Crystal  Symmetry  System  Functional  Remark  Formation energy [eV per atom]
WMo2O8  #164  -  rev-vdW-DF2  -  -2.09
Cu2MoCl6  R-3  sheet, 1 layer  MS-B86bl  doubtful: it includes the strain energy of another functional's geometry  -0.56
RbMgBi  P4/nmm  -  WC  doubtful: it includes the strain energy of another functional's geometry  -0.50
GeBiTe3  #162  -  r2SCAN+D3(BJ)  -  -0.19
ordered HfTa1.5Nb1.5C4  #12  -  PET-OMat-S (machine-learned potential)  -  -0.71
Pt3TeS4Se  #146  2D slab, 1L nanosheet  r2SCAN+rVV10  -  -0.37
Hf2N2Se  #71  -  DFT (PBEsol)  -  -1.67
Cr4Ni  Fmmm  -  DFT-LDA  doubtful: it includes the strain energy of another functional's geometry  0.06
ordered Cd0.2Hg0.8Se0.6S0.2Te0.2  #20  -  r2SCAN+D3(BJ)-ATM  doubtful: it includes the strain energy of another functional's geometry  -0.32
LaScNi2Ga2  #164  -  r2SCAN meta-GGA  -  -0.63
ordered Sr1.5Ca0.5NH  #166  -  DFT (PBEsol)  -  -0.75
SrIn8  I4/mmm  -  DFT (PBEsol)  -  -0.15
Ba3Pb5  #63  -  r2SCAN+SOC  doubtful: it includes the strain energy of another functional's geometry  -0.72
CsYCdBr6  #149  -  SOGGA  doubtful: it includes the strain energy of another functional's geometry  -1.65
Ni2CuTeS5  Cm  -  HSE06+D3(BJ)  -  -0.22
Ag3Te  Pm-3m  -  DFT (PBEsol)  -  0.02
Na2ThF6  #162  -  r2SCAN+D3(BJ)-ATM+SOC  -  -3.79
Sc5PtAu4  #123  -  DFT (PBEsol)  -  -0.90
KNaPuCl6  Cm  -  DFT (PBEsol)  -  -1.85
Sc2PdCu2  #139  -  PET-OMat-S (machine-learned potential)  -  -0.50
CeIrSb  #62  -  HSE06 hybrid DFT  doubtful: it includes the strain energy of another functional's geometry  -1.11
ordered SrPb2Te1.5Se1.5  #12  -  BLYP  doubtful: it includes the strain energy of another functional's geometry  -0.98
Ni2Pt2Al3Si5  #42  -  r2SCAN meta-GGA  -  -0.61
Zn4SSe2Te  R3m  -  HSE06 hybrid DFT  -  -0.79